Computed values

We ran r²SCAN+rVV10 on TlAg3Br2Cl6 in C2/m and found that its mean Bader basin volume (Tl) is 18.1 Å³, its mean Bader basin volume (Ag) is 17.5 Å³, its mean Bader basin volume (Br) is 31.0 Å³ and its mean Bader basin volume (Cl) is 27.3 Å³.

When BaCuPuTe4 in P2_1/m is calculated with r²SCAN+rVV10, the mean Bader basin volume (Ba) is 27.9 Å³, the mean Bader basin volume (Cu) is 15.3 Å³, the mean Bader basin volume (Pu) is 22.3 Å³ and the mean Bader basin volume (Te) is 38.0 Å³.

We ran r²SCAN+rVV10 on Ba6PSe2Br3 in C2/m and found that its mean Bader basin volume (Ba) is 29.9 Å³, its mean Bader basin volume (P) is 42.6 Å³, its mean Bader basin volume (Se) is 42.0 Å³ and its mean Bader basin volume (Br) is 41.0 Å³.

We ran r²SCAN+rVV10 on Hg2USe2 in C2/m and found that its mean Bader basin volume (Hg) is 28.5 Å³, its mean Bader basin volume (U) is 21.4 Å³ and its mean Bader basin volume (Se) is 31.5 Å³.

When Mg2CrO4 in C2/c is calculated with r²SCAN+U, the mean Bader basin volume (Mg) is 4.8 Å³, the mean Bader basin volume (Cr) is 6.8 Å³ and the mean Bader basin volume (O) is 14.0 Å³.

We ran r2SCAN on Mg4Pt2InAl in P-6m2 and found that its mean Bader basin volume (Mg) is 6.7 Å³, its mean Bader basin volume (Pt) is 43.2 Å³, its mean Bader basin volume (In) is 23.5 Å³ and its mean Bader basin volume (Al) is 13.0 Å³.

When Mg3Pt12Sn in P4/mmm is calculated with r2SCAN, the mean Bader basin volume (Mg) is 4.9 Å³, the mean Bader basin volume (Pt) is 18.2 Å³ and the mean Bader basin volume (Sn) is 13.3 Å³.

We ran r2SCAN on Y4AuSe2S in P2/m and found that its mean Bader basin volume (Y) is 15.8 Å³, its mean Bader basin volume (Au) is 35.8 Å³, its mean Bader basin volume (Se) is 32.1 Å³ and its mean Bader basin volume (S) is 28.7 Å³.

When C24H16Mo3N4O9 in C2 is calculated with r²SCAN+rVV10, the mean Bader basin volume (N) is 12.4 Å³, the mean Bader basin volume (H) is 6.5 Å³, the mean Bader basin volume (Mo) is 10.0 Å³, the mean Bader basin volume (C) is 10.6 Å³ and the mean Bader basin volume (O) is 18.3 Å³.

When Zr4Cu2S in C2/m is calculated with r2SCAN, the mean Bader basin volume (Zr) is 17.3 Å³, the mean Bader basin volume (Cu) is 21.1 Å³ and the mean Bader basin volume (S) is 20.6 Å³.

We ran r²SCAN+rVV10 on K2BiScSe4 in P2/m and found that its mean Bader basin volume (K) is 21.3 Å³, its mean Bader basin volume (Bi) is 23.2 Å³, its mean Bader basin volume (Sc) is 11.3 Å³ and its mean Bader basin volume (Se) is 36.5 Å³.

We ran r²SCAN+rVV10 on BaIn6Bi2 in P4/mmm and found that its mean Bader basin volume (Ba) is 30.4 Å³, its mean Bader basin volume (In) is 27.1 Å³ and its mean Bader basin volume (Bi) is 40.0 Å³.

When ScFePd6 in Fm-3m is calculated with r2SCAN, the mean Bader basin volume (Sc) is 9.6 Å³, the mean Bader basin volume (Fe) is 11.3 Å³ and the mean Bader basin volume (Pd) is 16.6 Å³.

We ran r2SCAN on Zr6IrGa2 in P-62m and found that its mean Bader basin volume (Zr) is 17.9 Å³, its mean Bader basin volume (Ir) is 27.4 Å³ and its mean Bader basin volume (Ga) is 25.0 Å³.

We ran r2SCAN on Ba9In3O2 in P-3m1 and found that its mean Bader basin volume (Ba) is 32.9 Å³, its mean Bader basin volume (In) is 61.9 Å³ and its mean Bader basin volume (O) is 16.2 Å³.

We ran r2SCAN on Au2GaBi2 in C2/m and found that its mean Bader basin volume (Au) is 23.7 Å³, its mean Bader basin volume (Ga) is 15.3 Å³ and its mean Bader basin volume (Bi) is 27.9 Å³.